Computed values

Crystal & System & Method & Remark & Height of F above the clean surface's top atoms [Å] & Distance from F to the nearest Mo [Å] & Distance from F to the nearest other F of the layer [Å] & Bader charge of F [e] \\
\hline
subsurface interstitial F under the Mo(111) surface & the most weakly bound atom of an adsorbed layer of 9.7 F atoms/nm² (5 per cell), with the others left on the surface, most stable site 2.15 to 4.3 Å deep & rev-vdW-DF2 & metastable, as a structure with another adatom moved lies lower & -3.63 & 2.04 & 5.49 & -0.81 \\